Formula & Space group & System & Functional & Remark & Result \\
\hline
ScHfPd6 & P63/mmc & neutral Hf vacancy, 32-atom cell & r2SCAN+SOC & - & near-Fermi-level density of states (DOS, window half-width ≈ 0.4 eV) 0.599 states/eV per atom \\
CuPt$_{2}$Hf (001) & Pmmn, no. 59 & film 9.6 angstroms in thickness & r2SCAN & - & work function Φ 4.91 eV \\
CrCuS$_{2}$ (11-20) & R3m, no. 160 & film 5.2 angstroms in thickness & AM05 & - & work function Φ 4.84 eV \\
HfTeH$_{2}$ & R3m, no. 160 & As$_{Te}$, 1 of 16 replaced & rMS-RPBEl & doubtful: it includes the strain energy of another functional's geometry & substitution energy E$_{sub}$ 0.68 eV \\
Cd$_{5}$SSe$_{3}$Te & R3m, no. 160 & - & PBEsol & - & V/N 28.5 Å³/atom \\
Ti$_{3}$Te (111) & Pm-3m, no. 221 & film 9.4 angstroms in thickness & HSE06 & doubtful: it includes the strain energy of another functional's geometry & surface formation energy 1.39 J/m^2 \\
Ni$_{3}$CoCa$_{2}$As$_{4}$ & P-4m2, no. 115 & neutral Ni$_{i}$, cell size N$_{atoms}$ = 30 & PBEsol+DMFT & - & maximum PM-phase persistent d-shell moment 0.552 μB; maximum equal-time d-shell moment 1.471 μB \\
AuAgK$_{2}$Te$_{2}$ (11-20) & P-6m2, no. 187 & film 4.7 angstroms in thickness & r2SCAN & - & calculated energy band gap 2.11 eV \\
RhIr$_{4}$Y$_{2}$B$_{4}$ & Fmmm, no. 69 & C$_{B}$, 8.33% C substitution & HSE06 & doubtful: the average over energy may be far from the value at the Fermi level itself, and can even change the other way & near-Fermi-level density of states (DOS, window half-width ≈ 0.4 eV) 0.232 states/eV per atom \\
double perovskite NbTmBa$_{2}$O$_{6}$ & - & Cs$_{Ba}$, 1 of 8 replaced & r2SCAN & doubtful: the cells may be in different spin or electronic states, so their differences needn't come from the stated change & near-Fermi-level density of states (DOS, window half-width ≈ 0.4 eV) 0.297 states/eV per atom \\
ZrAg$_{2}$Rb$_{2}$S$_{2}$Se$_{2}$ & C2, no. 5 & Ta$_{Zr}$, 1 of 4 replaced & PET-OMat-S+D3(BJ) (machine-learned potential) & - & substitution energy E$_{sub}$ 1.78 eV \\
Ta2MnAu9 & P4/mmm & - & r2SCAN & - & V/N 17.6 Å³/atom \\